At the RPBE at r2SCAN's lattice level, the (V_Si + F_i) complex in Si-I (Cs-symmetric defect, net charge -1) (remark: the ground state's spin is unsure) shows a F-Si bond distance at the defect in the 64-site cell with one k-point of 1.654 angstrom.
At the r2SCAN meta-GGA level, the (F_O + F_O) complex in α-quartz SiO2 in P3_221 (charge state 0, C1 symmetry) (remark: the structure may be metastable in r2SCAN) shows a length of the shortest F–Si bond at the defect center of 1.573 angstrom, a length of the 2nd shortest F–Si bond at the defect center of 1.598 angstrom and a net spin magnetic moment of 0 μ_B.